DFT results

r2SCAN+U run on K2CoP4O12 [Cc] finished: elastic stiffness constant C44 = 24.2 GPa, elastic stiffness constant C55 = 26.3 GPa, elastic stiffness constant C66 = 25.8 GPa, elastic stiffness constant C15 = -3.6 GPa, elastic stiffness constant C25 = 5.8 GPa, elastic stiffness constant C35 = -3.3 GPa
r2SCAN run on PdCu4Au [F-43m] finished: elastic stiffness constant C11 = 215 GPa, elastic stiffness constant C12 = 136 GPa, elastic stiffness constant C44 = 61.0 GPa
r2SCAN run on Cu2Pd5Ta [I4/mmm, No. 139] finished: elastic stiffness constant C11 = 284 GPa, elastic stiffness constant C12 = 146 GPa, elastic stiffness constant C13 = 165 GPa, elastic stiffness constant C33 = 233 GPa, elastic stiffness constant C44 = 97.2 GPa, elastic stiffness constant C66 = 97.1 GPa
r2SCAN+rVV10 run on Bi2CaS4 [Pnma, No. 62] finished: elastic stiffness constant C11 = 68.5 GPa, elastic stiffness constant C12 = 31.8 GPa, elastic stiffness constant C13 = 52.0 GPa, elastic stiffness constant C22 = 109 GPa, elastic stiffness constant C23 = 31.4 GPa, elastic stiffness constant C33 = 76.6 GPa
r2SCAN+U run on CrW3P6O24 [P1, No. 1] finished: elastic stiffness constant C24 = 14.5 GPa, elastic stiffness constant C25 = 12.9 GPa, elastic stiffness constant C26 = -2.8 GPa, elastic stiffness constant C34 = -1.8 GPa, elastic stiffness constant C35 = 5.9 GPa, elastic stiffness constant C36 = -0.1 GPa
r2SCAN run on CuHf6Sb2 [P-62m, No. 189] finished: elastic stiffness constant C11 = 230 GPa, elastic stiffness constant C12 = 84.4 GPa, elastic stiffness constant C13 = 94.7 GPa, elastic stiffness constant C33 = 168 GPa, elastic stiffness constant C44 = 86.7 GPa
r2SCAN run on Al4Pd5Ti [P4/mmm, No. 123] finished: elastic stiffness constant C11 = 208 GPa, elastic stiffness constant C12 = 147 GPa, elastic stiffness constant C13 = 148 GPa, elastic stiffness constant C33 = 215 GPa, elastic stiffness constant C44 = 90.9 GPa, elastic stiffness constant C66 = 81.3 GPa
r2SCAN+U run on VLuO3 perovskite finished: elastic stiffness constant C44 = 80.5 GPa, elastic stiffness constant C55 = 101 GPa, elastic stiffness constant C66 = 114 GPa
r2SCAN run on GaZn2AgSe4 [I-42m, No. 121] finished: elastic stiffness constant C11 = 83.3 GPa, elastic stiffness constant C12 = 51.6 GPa, elastic stiffness constant C13 = 52.0 GPa, elastic stiffness constant C33 = 79.2 GPa, elastic stiffness constant C44 = 32.3 GPa, elastic stiffness constant C66 = 33.5 GPa
r2SCAN run on Zn2CuTeO6 [P21/c, No. 14] finished: elastic stiffness constant C44 = 55.6 GPa, elastic stiffness constant C55 = 79.1 GPa, elastic stiffness constant C66 = 70.6 GPa, elastic stiffness constant C15 = 11.3 GPa, elastic stiffness constant C25 = 26.7 GPa, elastic stiffness constant C35 = -7.0 GPa
r2SCAN run on monoclinic HfO2 finished: elastic stiffness constant C11 = 346 GPa, elastic stiffness constant C12 = 180 GPa, elastic stiffness constant C13 = 97.5 GPa, elastic stiffness constant C22 = 429 GPa, elastic stiffness constant C23 = 173 GPa, elastic stiffness constant C33 = 282 GPa
r2SCAN run on SrNiBN [P4/nmm] finished: elastic stiffness constant C11 = 196 GPa, elastic stiffness constant C12 = 88.5 GPa, elastic stiffness constant C13 = 75.1 GPa, elastic stiffness constant C33 = 169 GPa, elastic stiffness constant C44 = 57.0 GPa, elastic stiffness constant C66 = 104 GPa